Calculated properties

compound & system & method & remark & shortest O–W distance between the molecule and the surface (O in the molecule, W in the surface) [angstrom] & shortest Mo–W distance between the molecule and the surface (Mo in the molecule, W in the surface) [angstrom] & height of the precursor's Mo relative to the undisturbed layer's topmost non-H atom [angstrom] & net QTAIM (Bader) charge of the adsorbed species [e] \\
\hline
clean W(110) & MoO2Cl2 adsorbed on a full inhibitor layer of (dimethylamino)trimethylsilane (bound by SiMe3(NMe2) → SiC5H14N* + ½ H2; 2.0 per nm²), less one molecule per cell,, 1.48 nm² cell & r2SCAN+rVV10 & the adsorbed precursor has a lower state, perhaps behind a barrier & 1.93 & 2.50 & -2.7 & -2.07 \\